formula, case, functional, remark, result
bond scission of adsorbed SiCl(CH3)2 that gives Si(CH3)2* and Cl* on nickel (111), -, RPBE//rev-vdW-DF2, not checked against measurements, "energy change of the surface reaction, each species adsorbed on its own -0.29 eV"
SiI3N(C(CH3)(NCH(CH3)2))(CH(CH3)2)* → iPr-amd* + SiI3* on the Ni-terminated δ-Ni2Si(100) surface (axes b < a < c), "iPr-amd: N,N'-diisopropylacetamidinate", rev-vdW-DF2, "not checked against measurements; a lower, chelated state may have been missed", "energy change of the surface reaction, each species adsorbed on its own -2.00 eV"
SiI2(ads) → SiI(ads) + I(ads) on NiSi(111) with mixed Ni/Si termination, -, RPBE//rev-vdW-DF2, not checked against measurements; the surface itself rearranges; a bond is so stretched that an adsorbate may be little more than its pieces, "energy change of the surface reaction, each species adsorbed on its own -0.93 eV"
non-crystalline Al2O3 with 7.2 surface OH groups per square nanometer, "reaction O-H* + WCl5 → O-WCl4* + HCl at a full inhibitor layer of acetylacetone (enol) (bound by Hacac + OH* → C5H7O2* + H2O; 3.6 per nm²), less one molecule per cell,, 1.11 nm² periodic slab model", r²SCAN+rVV10, "not checked against measurements; a product has no bond to the surface, and might desorb; a surface atom is drawn up, over an unknown barrier; one patch of a glass that a learned potential made; the slab has a lower form", "energy of the adsorbed products relative to the separated reactants -1.83 eV; overall reaction energy, separated reactants to separated products -1.46 eV"
β-Si3N4(0001) surface terminated with 6.0 Si-H and 6.0 NH groups per nm², "reaction Si-H* + BuSH → Si-SBu* + H2 (BuSH = butanethiol), 1.50 nm² periodic slab model", optB88-vdW//r²SCAN+rVV10, not checked against measurements, "energy of the adsorbed products relative to the separated reactants -0.86 eV; overall reaction energy, separated reactants to separated products -0.77 eV; product desorption energy 0.09 eV"
the reaction CH3* → CH2* + H* on Rh(211), -, RPBE//rev-vdW-DF2, not checked against measurements, "energy change of the surface reaction, each species adsorbed on its own -0.03 eV"
non-crystalline Hf2Si2O5N2, "reaction Si-O + HF → Si-F + H-O of one molecule with one Si-O bond, at one 1.59 Å bond picked as typical, with the attacked Si bonded to 2 O and 2 N, and the leaving O to 1 Si and 1 Hf at an angle of 171° to the bond", rev-vdW-DF2 on r²SCAN+rVV10 geometries, the same calculation in r2SCAN+rVV10 missed its lab check on reaction energies; a learned potential made the glass; other bonds change too; the search is unsure in glasses with a metal; the attacked bond doesn't fully break, "reaction energy ΔE referenced to the isolated molecule and the bare glass, negative if favorable -0.35 eV"
amorphous WO3 with 4.1 OH per nm² (a model of tungsten's native oxide), "reaction O-H* + MoF6 → O-MoF5* + HF, 1.46 nm² cell", rev-vdW-DF2//r²SCAN+rVV10, not checked against measurements; one patch of a glass that a learned potential made, "overall reaction energy, separated reactants to separated products -0.25 eV"
the reaction HCOOH* → CHOH* + O* on Ru(0001) precovered with 9.8 CO per nm², 1.02 nm² cell, optB88-vdW//rev-vdW-DF2, not checked against measurements, "energy change of the surface reaction, each species adsorbed on its own 0.08 eV"
the reaction CH2CH* → CH2C* + H* on Si-terminated C54-TiSi2(111), -, rev-vdW-DF2, not checked against measurements, "energy change of the surface reaction, each species adsorbed on its own 0.31 eV"
otherwise clean In0.5Ga0.5As(110) surface, "reaction CH3* + H* → CH4(g) (recombinative desorption) at two bonded surface atoms (Ga-CH3 and As-H), 1.46 nm² simulation cell", r²SCAN+rVV10, not checked against measurements; one random arrangement of the alloy, "overall reaction energy, products separated -0.22 eV; reaction energy to the adsorbed products, before desorption -0.39 eV; E_des of the gaseous product 0.17 eV"
the reaction Al(N(CH3)2)2Cl* → Al(N(CH3)2)2* + Cl* on Al-terminated γ-TiAl(110), -, r²SCAN+rVV10//rev-vdW-DF2, this method puts whole depositions too far uphill; the slab's lower magnetic state isn't used, "energy change of the surface reaction, each species adsorbed on its own 0.40 eV"
N2* → 2 N* on Si-precovered Mo(110) (16.9 Si/nm²), periodic surface cell of 1.12 square nanometres, optB88-vdW//rev-vdW-DF2, not checked against measurements, "energy change of the surface reaction, each species adsorbed on its own -1.68 eV"
"otherwise H-covered Si(001)-2×1, strained by +3.0% in its plane", "reaction Cl* + H* → HCl(g) (recombinative desorption; both atoms leave one Si atom) with both atoms from the first of two neighbouring top atoms that aren't dimerised (SiH-Cl and SiH-H), 2.51 nm² cell", r²SCAN+rVV10, not checked against measurements, "overall reaction energy, products separated 2.57 eV; reaction energy to the adsorbed products, before desorption 2.27 eV; E_des of the gaseous product 0.31 eV"
the reaction SiClN(C(CH3)(NCH(CH3)2))(CH(CH3)2)* → iPr-amd* + SiCl* on Co/Si-terminated CoSi2(110), "iPr-amd: N,N'-diisopropylacetamidinate", RPBE//rev-vdW-DF2, not checked against measurements, "energy change of the surface reaction, each species adsorbed on its own -1.02 eV"
amorphous SiO2 with 4.1 OH per nm², "reaction O-H* + (O)2SiHCl* → (O)3SiH* + HCl (later ligand exchange; following O-H* + SiHCl3 → O-SiHCl2* + HCl and then O-H* + O-SiHCl2* → (O)2SiHCl* + HCl; the grafted Si is bonded to two O of the surface), 1.45 nm² cell", ωB97M-V//r²SCAN+rVV10 with a CCSD(T) cluster correction, not checked against measurements; may be largely strain; one patch of a glass that a learned potential made, "overall reaction energy, products separated 1.87 eV; reaction energy to the adsorbed products, before desorption 1.68 eV; E_des of the gaseous product 0.19 eV"
surface reaction cyclo[C(CCH)CHCHCHCH](ads) → cyclo[C(CCH)CCHCHCH](ads) + H(ads) on IrAl(110) with mixed Al/Ir termination, -, optB88-vdW//rev-vdW-DF2, not checked against measurements, "energy change of the surface reaction, each species adsorbed on its own -0.07 eV"
SiH3OC(CH3)(CHC(CH3)(O))* → SiH2OC(CH3)(CHC(CH3)(O))* + H* on Si-terminated NiSi2(111), -, RPBE//rev-vdW-DF2, "not checked against measurements; a lower, chelated state may have been missed", "energy change of the surface reaction, each species adsorbed on its own -0.49 eV"
dissociation of adsorbed SiHOH into SiOH* and H* on Si-terminated t-MoSi2(112) (tetragonal), -, r²SCAN+rVV10//rev-vdW-DF2, not checked against measurements; the surface itself rearranges, "energy change of the surface reaction, each species adsorbed on its own -0.23 eV"
*NH3 + *Br → *NH2 + *HBr over Mo/N-terminated β-phase Mo2N(001), -, r²SCAN+rVV10//rev-vdW-DF2, not checked against measurements; the program warned about an electronic state, "energy change of the surface reaction, each species adsorbed on its own 2.08 eV"
clean rutile-type SnO2(110), "etch step CHF3(g) → CF2 (near the surface, with no covalent bond to it) + F (on 1 Sn) + H (on 1 O) (CHF3 breaking its C-F bond), lateral cell size: 1.29 nm²", RPBE//r²SCAN+rVV10, not checked against measurements; sensitive to the slab's thickness; the product is barely a minimum, relative energy of the product (separated reactants = 0) 0.69 eV
"H/Si(110) surface, H-covered everywhere but the reaction site", "reaction Cl* + H* → HCl(g) (recombinative desorption) at two top atoms that surface each other across a trough (Ge-Cl and Ge-H), 1.25 nm² simulation cell", r²SCAN+rVV10, not checked against measurements, "overall reaction energy, products separated 2.40 eV"
bond scission of adsorbed CHCO that gives CCO* and H* on copper (111), -, rev-vdW-DF2, not checked against measurements, "energy change of the surface reaction, each species adsorbed on its own -0.02 eV"
the reaction HfCp(NH)* → HfCpN* + H* on Hf/N-terminated HfN(100), -, r²SCAN+rVV10//rev-vdW-DF2, this method puts whole depositions too far uphill; the program warned about an electronic state, "energy change of the surface reaction, each species adsorbed on its own 0.34 eV"
"amorphous MoO3 with an OH density of 4.1 nm⁻², as a model of native Mo oxide", "reaction Ru(tmm)(CO)3 → Ru(tmm)(CO)2* + CO (Ru(tmm)(CO)3 = tricarbonyl(trimethylenemethane)ruthenium) at a full inhibitor layer of 3-hexyne (bound by hexyne + H* → C6H11*; 2.7 per nm²), less one molecule per cell,, 1.46 nm² periodic slab model", optB88-vdW//r²SCAN+rVV10, not checked against measurements; one patch of a glass that a learned potential made, "energy of the adsorbed products relative to the separated reactants 0.69 eV; overall reaction energy, separated reactants to separated products 0.66 eV"
SiClCH3 dissociation into CH3 and SiCl on the Si-terminated (011) surface of IrSi (lattice axes b < a < c), -, optB88-vdW//rev-vdW-DF2, not checked against measurements, "energy change of the surface reaction, each species adsorbed on its own 0.16 eV"
"hydroxylated monoclinic HfO2(-111), with 2.3 terminal OH and 2.3 bridging OH per nm²", "reaction O-H* + (O)2Hf(C5H5)(NMe2)* → (O)3Hf(C5H5)* + HNMe2 (later ligand exchange; following O-H* + HfCp(NMe2)3 → O-Hf(C5H5)(NMe2)2* + HNMe2 and then O-H* + O-Hf(C5H5)(NMe2)2* → (O)2Hf(C5H5)(NMe2)* + HNMe2; the grafted Hf is bonded to three O of the surface), 1.31 nm² cell", ωB97M-V//r²SCAN+rVV10, not checked against measurements, "overall reaction energy, products separated 1.62 eV; reaction energy to the adsorbed products, before desorption 0.19 eV; E_des of the gaseous product 1.42 eV"
splitting of surface-bound Ta(CH3O)(NH3) into surface-bound Ta(NH3) and CH3O on the nitrogen-terminated (10-11) face of the epsilon phase of TaN, -, RPBE//rev-vdW-DF2, this method puts whole depositions too far uphill, "energy change of the surface reaction, each species adsorbed on its own 0.37 eV"
the reaction H2* → 2 H* on Al/Co-terminated CoAl(110), -, RPBE//rev-vdW-DF2, not checked against measurements, "energy change of the surface reaction, each species adsorbed on its own -1.20 eV"
reaction Ti(C6H6)2* → Ti(cyclo[CCHCHCHCHCH])(C6H6)* + H* on Si-terminated TiSi(210) (axes b < c < a), -, rev-vdW-DF2, this method puts whole depositions too far uphill, "energy change of the surface reaction, each species adsorbed on its own -0.67 eV"
surface step CHC* + O* → C2* + OH* on the (211) face of iridium, -, rev-vdW-DF2, not checked against measurements, "energy change of the surface reaction, each species adsorbed on its own 0.49 eV"
reaction cyclo[CH(SiCl3)CHCHCHCH]* → cyclo[CH(SiCl2)CHCHCHCH]* + Cl* on Si-terminated Mo3Si(110), -, r²SCAN+rVV10//rev-vdW-DF2, not checked against measurements, "energy change of the surface reaction, each species adsorbed on its own -1.51 eV"